Computed values

We ran DFT (r2SCAN) on LuYRh2 in Fm-3m and found that its ω_log (r2SCAN) is 10.6 meV and its λ⟨ω²⟩ is 16 meV².

We ran DFT (r2SCAN) on Mo1 Nb2 Si2 in #127 and found that its ω_log (r2SCAN) is 21.5 meV, its intrinsic London penetration depth calculated with r²SCAN is 64 nm, its coherence length ξ of the defect-free superconductor calculated with the r2SCAN functional is 158 nm, its spread of SC gap Δ(k) over the FS, r2SCAN is 26 % and its λ⟨ω²⟩ (r2SCAN) is 346 meV².

When Al1 Ge1 Y1 in #194 is calculated with DFT (r2SCAN), the ω_log (r2SCAN) is 15.0 meV and the λ⟨ω²⟩ (r2SCAN) is 128 meV².

We ran DFT (r2SCAN) on Ba1 Bi1 Ra1 in #139 and found that its ω_log (r2SCAN) is 4.3 meV and its λ⟨ω²⟩ is 9 meV².

We ran DFT (r2SCAN) on Ba1 Hg1 in #221 and found that its ω_log (r2SCAN) is 6.0 meV, its intrinsic London penetration depth calculated with r²SCAN is 48 nm, its coherence length ξ of the defect-free superconductor calculated with the r2SCAN functional is 1775 nm, its λ⟨ω²⟩ (r2SCAN) is 23 meV² and its superconducting thermodynamic critical field Bc at T = 0 K is 3 mT.

When B2 Ru3 Y1 in #191 is calculated with DFT (r2SCAN), the ω_log (r2SCAN) is 14.8 meV, the intrinsic London penetration depth calculated with r²SCAN is 56 nm, the coherence length ξ of the defect-free superconductor calculated with the r2SCAN functional is 100 nm, the spread of SC gap Δ(k) over the FS, r2SCAN is 110 % and the λ⟨ω²⟩ is 394 meV².

We ran DFT (r2SCAN) on Na3PtH4 in Pmmm and found that its ω_log (r2SCAN) is 45.6 meV and its λ⟨ω²⟩ (r2SCAN) is 2349 meV².

We ran DFT (r2SCAN) on La1 Pt1 Si3 in #107 and found that its ω_log (r2SCAN) is 20.2 meV, its intrinsic London penetration depth calculated with r²SCAN is 51 nm, its coherence length ξ of the defect-free superconductor calculated with the r2SCAN functional is 2147 nm and its λ⟨ω²⟩ (r2SCAN) is 280 meV².

We ran DFT (r2SCAN) on Y2TcH6 in Fm-3m and found that its ω_log (r2SCAN) is 15.8 meV, its intrinsic London penetration depth calculated with r²SCAN is 107 nm, its coherence length ξ of the defect-free superconductor calculated with the r2SCAN functional is 4 nm, its spread of SC gap Δ(k) over the FS, r2SCAN is 27 %, its λ⟨ω²⟩ (r2SCAN) is 1910 meV² and its defect-free depairing current density jdp is 199 MA/cm².

We ran DFT (r2SCAN) on Ra3Au2 in P4/mbm and found that its ω_log (r2SCAN) is 4.7 meV and its λ⟨ω²⟩ (r2SCAN) is 6 meV².

We ran DFT (r2SCAN) on Ga2 Mg2 Sr1 in #139 and found that its ω_log (r2SCAN) is 14.4 meV and its λ⟨ω²⟩ (r2SCAN) is 108 meV².

We ran DFT (r2SCAN) on La6 Th1 Y1 in #225 and found that its ω_log (r2SCAN) is 6.1 meV, its intrinsic London penetration depth calculated with r²SCAN is 108 nm, its coherence length ξ of the defect-free superconductor calculated with the r2SCAN functional is 6 nm, its spread of SC gap Δ(k) over the FS, r2SCAN is 19 % and its λ⟨ω²⟩ (r2SCAN) is 113 meV².

We ran DFT (r2SCAN) on PtZnGe in P42/mmc and found that its ω_log (r2SCAN) is 6.6 meV, its intrinsic London penetration depth calculated with r²SCAN is 43 nm, its coherence length ξ of the defect-free superconductor calculated with the r2SCAN functional is 148 nm, its spread of SC gap Δ(k) over the FS, r2SCAN is 46 % and its λ⟨ω²⟩ (r2SCAN) is 145 meV².

We ran DFT (r2SCAN) on Sr2Cu2Ga in P-3m1 and found that its ω_log (r2SCAN) is 9.5 meV and its λ⟨ω²⟩ (r2SCAN) is 44 meV².

When Cu1 Zr2 in #140 is calculated with DFT (r2SCAN), the ω_log (r2SCAN) is 10.2 meV, the intrinsic London penetration depth calculated with r²SCAN is 84 nm, the coherence length ξ of the defect-free superconductor calculated with the r2SCAN functional is 9 nm, the spread of SC gap Δ(k) over the FS, r2SCAN is 32 % and the λ⟨ω²⟩ (r2SCAN) is 250 meV².

We ran DFT (r2SCAN) on Rh1 Si3 Y1 in #107 and found that its ω_log (r2SCAN) is 20.1 meV, its intrinsic London penetration depth calculated with r²SCAN is 54 nm, its coherence length ξ of the defect-free superconductor calculated with the r2SCAN functional is 450 nm, its spread of SC gap Δ(k) over the FS, r2SCAN is 56 % and its λ⟨ω²⟩ (r2SCAN) is 334 meV².